Simulation summary

According to HSE, Cu₂HgSnSSe₃ (space group Amm2, no. 38) (remark: doubtful: it includes the strain energy of another functional's geometry) has an E − E(Cm ordering) of 69.41 meV per atom.

According to r²SCAN+D3(BJ), triclinic C<sub>4</sub>H<sub>5</sub>N<sub>3</sub>Se (space group P-1) (remark: doubtful) has an electron effective mass of 1.94 m_0.

According to DFT-LDA, rhombohedral SrBi<sub>2</sub>S<sub>4</sub> (space group R-3m) has a mean atomic volume of 24.9 Å³/atom.

At the PET-OMat-S (machine-learned potential) level, monoclinic Ta<sub>3</sub>W<sub>2</sub> (space group C2/m) shows a ΔH<sub>f</sub> of -0.07 eV atom⁻¹.

At the GGA-PBEsol level, hexagonal InSnCu<sub>2</sub> (space group P-6m2) shows a calculated bandgap energy of 0.00 eV.

According to r²SCAN, SrTaO3 (space group I4/mcm) (+1.5% uniaxial strain along [110], other dimensions held) has a calculated bandgap energy of 0.00 eV.

According to HSE, monoclinic Cu<sub>2</sub>HgGeSe<sub>3</sub>Te (space group Cm) (remark: doubtful: it includes the strain energy of another functional's geometry) has a ΔH<sub>f</sub> of -0.32 eV atom⁻¹.

At the BEEF-vdW level, orthorhombic IrCo<sub>5</sub>Al<sub>6</sub> (space group Cmmm) shows a calculated bandgap energy of 0.00 eV.

According to r²SCAN, rhombohedral Al<sub>3</sub>SbO<sub>7</sub> (space group R3m) has a ΔH<sub>f</sub> of -2.58 eV atom⁻¹.

In the lab, unstrained Si (phase not stated) shows an electron mass of 0.19 m_e (light electrons (smaller of two masses)). At the rMS-RPBEl level, monoclinic Si (space group C2/m) (+2.4% (010) biaxial strain) (remark: doubtful: the k-points may have missed a band edge, or a crossing of bands) shows an electron effective mass of 0.32 m_0.

According to HLE16, C14H16Cu2N8S4 (space group P-1) (at 0.5 GPa) has a maximum site-projected spin moment of 0.329 μB.

According to HSE06+D3(BJ), Nb5Se2 (space group I4/mmm) has a density of electronic states g(E) within roughly 0.2 eV on either side of the Fermi level of 0.436 states/eV per atom, a second-order elastic constant C<sub>11</sub> of 293.5 GPa, a second-order elastic constant C<sub>12</sub> of 175.2 GPa, a second-order elastic constant C<sub>13</sub> of 62.36 GPa, a second-order elastic constant C<sub>33</sub> of 146.3 GPa and a second-order elastic constant C<sub>44</sub> of -21.92 GPa.

At the GGA-PBEsol level, tetragonal MoCu<sub>8</sub> (space group I4/mmm) shows a mean atomic volume of 11.9 Å³/atom.

According to PET-OMat-S (machine-learned potential), orthorhombic ScTi<sub>3</sub>Si<sub>2</sub> (space group Fmm2) (remark: without LO-TO splitting) has a highest Γ-point phonon frequency of 392 cm-1.

According to rev-vdW-DF2, triclinic SnSi<sub>3</sub>Sb<sub>4</sub>S<sub>4</sub> (space group P1) has a calculated bandgap energy of 0.30 eV.

At the MS2 level, monoclinic Al<sub>3</sub>GaO<sub>4</sub> (space group C2) (+1% (001) biaxial strain) shows a direction-averaged hole mass m<sub>h</sub> (harmonic mean) of 1.150 m_0.